First-principles data

amorphous InGaZnO₄ cooled from the melt at 270 K/ps, Ga atom (bonded to 4 O; 3.91 Å from the defect) at an O vacancy (charge +2; the missing O was bonded to 2 In and 1 Ga; nearest metals Ga at 2.1 Å, In at 2.4 Å, In at 2.8 Å, Ga at 3.5 Å and In at 3.8 Å)
functional: r²SCAN
remark: such values missed their lab check; a learned potential made the glass; includes a lasting rearrangement of the glass
⁷¹Ga quadrupolar coupling constant C_Q: 22.2 MHz
EFG tensor asymmetry: 0.66